Simulation summary

| Formula | Symmetry | System | Method | Remark | Result |
|---|---|---|---|---|---|
| Ir(111) (clean surface) | - | ordered monolayer of the alkyne C20H38 (R-C≡CH → RCC* + ½ H2, R = octadecyl), 3.93 molecules per nm², 1 per cell | BEEF-vdW on rev-vdW-DF2 geometries | not checked against measurements | work function of the uncoated surface 5.71 eV |
| wurtzite ZnO | P63mc | Ag on Zn's site next to Na on Zn's site, charge 0, spin 1, about Cs symmetry, nucleus: Zn with 4 O at 1.95 to 2.01 Å, 3.25 Å from the atom with the most spin, mean of 2 alike | HSE06 | the isotropic part lacks core polarization | principal ⁶⁷Zn hyperfine value (smallest in size) -4.92 MHz; principal ⁶⁷Zn hyperfine value (middle in size) -5.43 MHz; principal ⁶⁷Zn hyperfine value (largest in size) -7.18 MHz |
| amorphous indium-zinc oxide (5:1 In:Zn) | - | O atom (bonded to 3 In at 2.07 to 2.10 Å), defect-free, quenched sample 6 | HSE06 on r²SCAN geometries | such values missed their lab check; a learned potential made the glass | quadrupole coupling C_Q of ¹⁷O 5.09 MHz |
| GaAs | F-43m | perfect screw dislocation, Burgers vector 1/2⟨110⟩, line along ⟨110⟩, core structure: shuffle set, in the middle of a six-membered ring, dipole array with cores 20 Å apart | r2SCAN | not checked against measurements | shortest Ga-As bond (at the core) 2.38 Å; longest Ga-As bond (at the core) 2.71 Å |
| diamond (carbon) | - | Zn_C, charge -1, spin 1/2, about C3v symmetry, nucleus: C with 4 C at 1.49 to 1.56 Å, 1.49 Å from the atom with the most spin, mean of 3 alike | PBEsol on HSE06 geometries | a mean over unlike nuclei or directions | isotropic ¹³C hyperfine coupling a -10.4 MHz; axial ¹³C hyperfine coupling b (A∥ = a + 2b) 1.57 MHz; net spin on the atom (in its Voronoi cell) 0.008 electrons |
| HfO2/SiO2 dielectric stack on the (001) surface of Si0.5Ge0.5 constrained in plane to the Si lattice constant | - | O atom (bonded to 2 Si at 1.64 Å with an angle of 151°; 1.6 Å from the defect's centre; at the Si0.5Ge0.5/SiO2 interface at the channel's lower face) at a Si dangling bond (backed by one Ge, one O and one Si) (charge 0; spin moment 1 μB; 0.4 Å into the Si0.5Ge0.5 from the Si0.5Ge0.5/SiO2 interface at the channel's lower face) in a stack | r²SCAN ΔSCF on HSE06 geometries | atoms' shifts narrowly missed their lab check; one small model of the interface; the alloy is an ordered stand-in; the mean of any spin-split line | core-level O 1s binding-energy shift (relative to the same atom without the defect) -0.13 eV |
| cubic Y2O3 | Ia-3 | Zr on Y's site next to interstitial O, charge 0, spin 1/2, on the Y site with 6 O at a mean 2.28 Å, about C1 symmetry, nucleus: Zr with 7 O at 2.12 to 2.25 Å, part of the defect, 2.12 Å from the atom with the most spin | PBEsol on HSE06 geometries | this charge is never the stable one; the isotropic part lacks core polarization | axial ⁹¹Zr hyperfine coupling b (A∥ = a + 2b) 0.62 MHz |
| regular near-interface Si-Si bond in SiO2/Si(001) after F addition (model 2) | - | 1.9 Å into the Si from interface 1 | HSE06 | one site in one model; the passivant doesn't stay bonded at the defect; the defect moves or rebonds away from this site; its rebonding leaves an atom further out short of a bond; not checked against measurements | binding energy (positive if bound) relative to interstitial F 7.2 Å into the Si (Fermi level at the CBM of Si) 1.21 eV |